First-principles data

reaction Ta(CH3O)N* → TaN* + CH3O* on N-terminated ε-TaN(10-11)
functional: rev-vdW-DF2
Ta-O distance in the transition state (breaking bond): 2.83 Å
magnitude of the transition state's imaginary frequency (rigid slab): 89 cm-1
net Bader charge on the adsorbate in the transition state: -0.26 e
zero-point correction to the forward barrier: -0.01 eV